DFT results

LAK ΔSCF on r2SCAN geometries gives an O atom (neighbours Ga at 1.95 Å (which has 5 O), Ga at 2.05 Å (5 O), In at 2.19 Å (5 O), In at 2.29 Å (6 O)) in amorphous In-Ga-Zn oxide (In:Ga:Zn = 2:2:1) (defect-free, quenched sample 7) (remark: not checked against measurements; a learned potential made the glass) a core-level O 1s binding-energy shift (relative to its element's mean in the defect-free film) of -0.14 eV. HSE06 on r2SCAN geometries predicts that an In atom (bonded to 6 O; 3.13 Å from the defect) at interstitial H (charge -1; as H on metal; nearest metals Ga at 1.6 Å, Ga at 2.0 Å, Ga at 2.4 Å, In at 3.1 Å and Ga at 3.2 Å) in In-Ga-O in the amorphous phase (In:Ga at. ratio 1:5) (remark: such values missed their lab check, which had only other elements; a learned potential made the glass; usually not the lowest form at this charge) has a quadrupole coupling C_Q of ¹¹⁵In of 148 MHz. transition-state theory on r2SCAN+rVV10 (no better than guessing on published processes) predicts that the initial uptake of MoCl5 after the inhibitor butylphosphonic acid (100 Pa; a full layer wherever it stays) on TiN(111) bearing a full monolayer of O on the next N sites, one third of them capped with H, vs. amorphous SiO2 at 4.1 OH/nm² (partial pressure of the precursor: 10 Pa) (remark: this method missed its lab check on sticking probabilities; first steps on ideal surfaces, not a film's selectivity; one patch of a glass that a learned potential made; the slab has a lower form; this approach missed its lab check on selectivity; uptake on SiO2 is rough; uptake on oxidised TiN is rough) has a log10 of the uptake rate on oxidised TiN over that on SiO2 (250 °C) of 4.6, a log10 of the uptake rate on oxidised TiN over that on SiO2 (400 °C) of 4.6 and a log10 of the uptake rate on oxidised TiN over that on SiO2 (550 °C) of 4.5. rev-vdW-DF2 gives pseudomorphic Zn on V(100) (remark: the same calculation in r2SCAN+rVV10 missed its lab check on wetting) an energy per atom to add monolayer 1 from the unstrained bulk metal (negative if it wets) of -0.71 eV, an energy per atom to add monolayer 2 from the unstrained bulk metal of -0.07 eV, an energy per atom to add monolayer 3 from the unstrained bulk metal of 0.04 eV, a change in surface energy from the first monolayer, against the bulk metal of -1.28 J/m², a binding energy per atom of the first monolayer against free atoms (positive if bound) of 1.81 eV and an energy per atom to bury the first monolayer under the substrate's top layer of 1.30 eV. HSE06-D3(BJ)//r2SCAN+rVV10 with a ωB97M-V cluster correction gives the etch step (*Si)SiBr3 + HBr(g) → *SiH + SiBr4(g) (HBr breaking the last Si-Si back bond; once the site has reacted with 2 HBr) on Si(100)-(2×1), with one H on each dimer atom (1.18 nm² cell) (remark: r2SCAN+rVV10 missed its lab check on barriers; a lower path may exist; may include the relief of strain in an etched pit) a reverse barrier (from the adsorbed products) of 3.22 eV. r2SCAN+rVV10 gives perovskite SrTiO3 with 1 C for Ti in 4 formula units (stress-free, space group P1) (remark: not checked against measurements) a theoretical band gap of 2.7 eV. DD-PBE0 on HSE06 geometries gives Pt on Ga's site in wurtzite GaN [P63mc] (charge 0, spin 3/2, about C3v symmetry, nucleus: Ga with 4 N at 1.94 to 1.95 Å, 3.22 Å from the atom with the most spin, mean of 3 alike) a quadrupole coupling eQVzz/h of ⁶⁹Ga of 4.61 MHz and a net spin on the atom (in its Voronoi cell) of 0.007 electrons. HSE06 hybrid DFT gives an N dangling bond (backed by two Ga and one Al) near the interface of Si3N4 on the polar faces of Al0.25Ga0.75N (0.9 Å into the Al0.25Ga0.75N from interface 2, the N face, (000-1), of Al0.25Ga0.75N against Si3N4, total charge 0, reaction: N• + H2 → N-H + H) (remark: one path at one site in one model; the released atom ends up bonded, not free; an end point may not be fully relaxed; more than one step, with one saddle converged; not checked against measurements) an energy of the transition state relative to the neutral dangling bond alone and H2 in the gas of 0.43 eV. r2SCAN meta-GGA gives an O atom (neighbours Ga at 1.94 Å (which has 3 O), Zn at 2.10 Å (4 O), In at 2.22 Å (4 O), In at 2.35 Å (5 O); H at 1.90 Å; 1.9 Å from the defect) at an O vacancy holding two H (charge +1; as two H on metals; the missing O was bonded to 2 In and 1 Ga; nearest metals Ga at 1.7 Å, In at 2.0 Å, In at 2.4 Å, Ga at 3.3 Å and Zn at 3.9 Å) in low-density non-crystalline InGaZnO4 (mass density 4.75 g/cm³) (remark: a learned potential made the glass; the structure isn't a minimum in HSE06; this form is never the stable one in HSE06) a net s spin on the atom (in its PAW sphere) of 0.011 electrons and a net p spin on the atom (in its PAW sphere) of 0.175 electrons. transition-state theory with Eckart tunneling on r2SCAN-D4//ωB97X-D3(BJ) gives the gas-phase abstraction AlF3 + SiH3 → AlF2 + SiH3F a log10 of the rate constant in cm³ molecule⁻¹ s⁻¹ (100 °C, high-pressure limit) of -12.8, a log10 of the rate constant in cm³ molecule⁻¹ s⁻¹ (200 °C, high-pressure limit) of -12.8, a log10 of the rate constant in cm³ molecule⁻¹ s⁻¹ (300 °C, high-pressure limit) of -12.7 and a log10 of the rate constant in cm³ molecule⁻¹ s⁻¹ (400 °C, high-pressure limit) of -12.7. scalar-relativistic r2SCAN gives the He–W pair (neutral atoms, isolated) (lowest electronic state found, relative to the separated-atom limit) (remark: not checked against measurements; lacks spin-orbit coupling, which matters here) an interaction energy (0.6 Å apart) of 142.7 eV, an interaction energy (0.7 Å apart) of 85.11 eV, an interaction energy (0.8 Å apart) of 52.78 eV, an interaction energy (0.9 Å apart) of 33.46 eV, an interaction energy (1 Å apart) of 21.32 eV and an interaction energy (1.1 Å apart) of 13.59 eV. HSE06 hybrid DFT gives Zr5ZnSn3 [P63/mcm] (r2SCAN structure) a ballistic conductance per area (across the (0001) plane) of 0.499 ×10¹⁵ S/m², a ballistic conductance per area (across the (10-10) plane) of 0.213 ×10¹⁵ S/m², a ballistic conductance per area (across the (11-20) plane) of 0.216 ×10¹⁵ S/m² and a ballistic conductance per area (across the (10-11) plane) of 0.428 ×10¹⁵ S/m². r2SCAN-D4//ωB97X-D3(BJ) gives the electron-induced loss of a singly charged fluorine cation from gas-phase (CF3)2CO leaving neutral CF3C(O)CF2 and 2 free electrons (parent molecule: hexafluoroacetone) a thermochemical threshold energy at 0 K of 22.02 eV. PBEsol ΔSCF on r2SCAN+rVV10 geometries predicts that an O atom (bonded to H and C) of intact adsorbed HCOOH on bare Cu(111) surface (θ = 1.14 nm⁻²) has a core-level O 1s binding energy (from the Fermi level, calibrated to one measured line) of 533.51 eV. HSE06 on r2SCAN+rVV10 geometries predicts that ZrO2 in space group Pca2₁ (No. 29) ((001) film at +3% in-plane biaxial strain, single-domain switching, cross-plane oxygen motion through Pbcm) (remark: not checked against measurements) has a switching barrier of 193.3 meV per formula unit. PBE0-D3(BJ) predicts that the gas-phase reaction Rh(Me-amd)(C2H4)2 + H2 → RhH(C2H4)2 + HMe-amd (Me-amd: N,N'-dimethylacetamidinato) (remark: not checked against measurements) has a reaction enthalpy at 298 K of 81.7 kJ/mol and a reaction entropy at 298 K and 1 bar of 64 J/(mol K). r2SCAN+rVV10 gives zirconium substituted on the hafnium site at the 180° domain wall on (100) in ferroelectric Pca2_1 HfO2 (same tetragonal distortion in both domains, no polar-layer offset, q = 0, defect at nonpolar parent coordinates (0, 0, 0), 51 Å² of DW per defect, DW motion without O leaving its cation tetrahedron) (remark: not checked against measurements; the fixed cell favours places midway through a step; depends on the cell's width) a barrier for the wall to step through the defect (easier direction) of 0.251 eV, a barrier for the wall to step through the defect (harder direction) of 0.251 eV, a highest overall climb for the wall to pass the defect (easier direction) of 0.316 eV and a highest overall climb for the wall to pass the defect (harder direction) of 0.316 eV. r2SCAN-D4//ωB97X-D3(BJ) predicts that gas-phase negative ion formation via e⁻ + TaH2F2 → TaHF2 + H⁻ (remark: not checked against measurements; a ground state's spin is unsure) has a thermochemical threshold energy at 0 K of 2.31 eV. PBEsol on r2SCAN geometries gives an added ruthenium atom in amorphous SiO2 with OH/Si = 1/6 (charge state q = 0, lowest-energy site per supercell, averaged over supercells) (remark: not checked against measurements; the glass is a bond-switching model; this method may prefer other sites) a solution energy (against bulk Ru) of 4.89 eV and a solution energy (against a free Ru atom) of -2.88 eV. ωB97X-D3(BJ) predicts that gaseous CF4 (name: carbon tetrafluoride) has a Hirshfeld charge on the C atom of 0.29 e and a Hirshfeld charge on each F atom of -0.07 e. PBE0-D3(BJ) predicts that gaseous Co(hfac)2 (hfac: hexafluoroacetylacetonato) has an energy of the doublet relative to the quartet of 51.2 kJ/mol. RPBE//r2SCAN+rVV10 gives the reaction H* + H* → H2(g) (recombinative desorption) at neighbouring atoms of two dimers in one row (Ge-H and Ge-H) on unrelaxed (coherent) Ge0.875Sn0.125(001)-(2×1) layer with the in-plane lattice of Ge, −1.9% strain, H-terminated surface (A = 2.56 nm² per surface cell) (remark: r2SCAN+rVV10 missed its lab check on barriers; one random arrangement of the alloy) an activation barrier of 1.13 eV and a reverse barrier (from the adsorbed products) of 0.23 eV. transition-state theory on rev-vdW-DF2//r2SCAN+rVV10 (no better than guessing on published processes) predicts that the initial uptake of MoO2Cl2 after the inhibitor butanal (100 Pa; a full layer wherever it stays) on clean Mo(110) vs. amorphous HfO2 with 6.7 OH/nm² (partial pressure of the precursor: 10 Pa) (remark: this method missed its lab check on sticking probabilities; first steps on ideal surfaces, not a film's selectivity; one patch of a glass that a learned potential made; the limits are for a further step that takes 1 s or no time; this approach missed its lab check on selectivity; uptake on HfO2 is rough; uptake on Mo(110) is rough) has a lower limit of log10 of the uptake rate on Mo(110) over that on HfO2 (550 °C) of -11.5 and a upper limit of log10 of the uptake rate on Mo(110) over that on HfO2 (550 °C) of -9.9. LAK gives MnP-type WP [No. 62] (r2SCAN-relaxed structure, b < a < c) a ballistic conductance per area (across the (001) plane) of 0.305 ×10¹⁵ S/m², a ballistic conductance per area (across the (100) plane) of 0.486 ×10¹⁵ S/m², a ballistic conductance per area (across the (010) plane) of 0.421 ×10¹⁵ S/m², a ballistic conductance per area (across the (110) plane) of 0.444 ×10¹⁵ S/m², a ballistic conductance per area (across the (101) plane) of 0.419 ×10¹⁵ S/m² and a ballistic conductance per area (across the (011) plane) of 0.410 ×10¹⁵ S/m². transition-state theory on r2SCAN+rVV10 gives bis(cyclopentadienyl)dimethylhafnium adsorbed on a-Si3N4 surface bearing 4.3 NH2 groups and 4.3 NH groups per nm² (A = 1.16 nm² per cell) (remark: not checked against measurements; one patch of a glass that a learned potential made; the slab has a lower form) a Arrhenius activation energy of molecular desorption (250 °C) of 0.75 eV, a log10 of the prefactor of molecular desorption in s⁻¹ (250 °C) of 17.7, a log10 of the rate constant of molecular desorption in s⁻¹ (150 °C) of 8.7, a log10 of the rate constant of molecular desorption in s⁻¹ (250 °C) of 10.4, a log10 of the rate constant of molecular desorption in s⁻¹ (350 °C) of 11.6 and a log10 of the rate constant of molecular desorption in s⁻¹ (450 °C) of 12.4. binary-encounter-Bethe (BEB) theory on Hartree-Fock orbitals with an ωB97M-V threshold gives gaseous BMe2Cl (name: chlorodimethylborane) (remark: not checked against measurements) a total electron-impact ionization cross section at 100 eV of 10.3 Å², a total electron-impact ionization cross section at 200 eV of 8.08 Å², a total electron-impact ionization cross section at 500 eV of 4.68 Å² and a total electron-impact ionization cross section at 1000 eV of 2.82 Å². rev-vdW-DF2 gives Mo(NO) adsorbed on the Mo (321) facet (remark: a ligand is bound by another atom than usual; some starts fell apart, so it may be short-lived) a shortest bond from adsorbate Mo to surface Mo of 2.44 Å, a shortest bond from adsorbate N to surface Mo of 2.05 Å, a shortest bond from adsorbate O to surface Mo of 2.16 Å, a Mo-O bond length within the adsorbate of 2.15 Å and a N-O bond length within the adsorbate of 1.47 Å. PBEsol ΔSCF on r2SCAN+rVV10 geometries gives an I atom (bonded to Si; accepting an H bond from O) of intact adsorbed SiH2I2 on Al2O3 (amorphous, 7.2 surface OH per nm²) (θ = 0.90 nm⁻²) (remark: its lab check passed, but had no case like this; one small patch, and a learned potential made the glass; the surface is metastable, as it has a lower form; partly dissociated, with a bond stretched by over 18%; a bond of the surface opens) a core-level I 3d5/2 binding energy (from the vacuum level of the adsorbate-free surface, calibrated to one measured line) of 625.43 eV. BEEF-vdW on rescaled rev-vdW-DF2 geometries predicts that Si-terminated Mo3Si(110) with subsurface interstitial C (1.5 × 10¹⁴ C atoms/cm², most stable position in the 2.15–4.3 Å depth range) (remark: the same calculation in rev-vdW-DF2 missed its lab check on pure metals) has an absorption energy (C taken from gaseous CH4 minus 2 H2, negative if exothermic) of 3.94 eV and an energy relative to C on the surface of 1.45 eV. RPA@PBEsol//r2SCAN+rVV10 predicts that NH3 adsorbed on bare β-Ga2O3(010) (coverage 0.73 per nm², intact) (remark: the surface is metastable, as it has a lower form) has an adsorption energy (negative if bound) of -1.84 eV. DFT (PBEsol) predicts that Sc-substituted anatase TiO2 with 4 Sc on the Ti sublattice and 2 vacancies on the O sublattice per 8 f.u. (lowest-energy config. found, stress = 0, SG C2/m, ideal anatase axes, a ≤ b) (remark: not checked against measurements; the anatase cell is partly reconstructed) has a lattice constant a of 3.552 Å, a lattice constant b of 3.939 Å, a lattice constant c of 10.483 Å, a volume per formula unit of 35.61 Å³ and a largest deviation of a cell angle from 90° of 13.4 degrees. r2SCAN meta-GGA predicts that C on Si's site next to interstitial H in 4H-SiC [P63mc] (4H polytype, charge 0, Cs symmetry, local vibrational mode: the 3rd highest of 5, a bend or wag of H across its bond to C) has a harmonic wavenumber of 1015 cm-1, a harmonic wavenumber (¹³C in place of ¹²C at the defect's C) of 1014 cm-1 and a harmonic wavenumber (¹³C in place of ¹²C at a C 1.10 Å from the defect's H) of 1005 cm-1.